{"compound": "t-HfO2 (112) slab in vacuum (P42/nmc, 8 cation layers)", "system": "H2O adsorbed on both surfaces at 1 per 36 Å² each, indexed to lattice parameters 3.6, 3.6 and 5.2 Å", "method": "r²SCAN on r²SCAN+rVV10 geometries", "remark": "the same calculation in r2SCAN+rVV10 missed its lab check; the bare film is only metastable; it may have no barrier to the lower form; only metastable", "energy change from the bare film (per H2O taken up, negative if favorable) [eV]": -2.672}
{"compound": "nonpolar o-phase (Pbcn) Hf0.5Zr0.5O2 (101) film with 8 layers of metal ions and vacuum on both sides", "system": "cations ordered in alternating Hf and Zr planes, 3 H2O added to each face of the 41 Å² surface cell, Miller indices for a 4.9 × 5.7 × 5.2 Å cell", "method": "PBEsol on r²SCAN+rVV10 geometries", "remark": "the same calculation in r2SCAN+rVV10 missed its lab check; the bare film is only metastable", "energy change from the bare film (per H2O taken up, negative if favorable) [eV]": -1.340}
{"compound": "unsupported (101) nanosheet comprising 8 cationic layers of orthorhombic Pca21-ZrO2", "system": "P ∥ c, 3 × (O → NH) per face, 37 Å² cell", "method": "HSE06 on r²SCAN+rVV10 geometries", "remark": "not checked against measurements; includes the effect of the field from its faces' net charge; the bare film is only metastable; it may have no barrier to the lower form; only metastable", "energy change from the bare film (per O replaced by NH, taking up NH3 and giving off H2O, negative if favorable) [eV]": 0.876}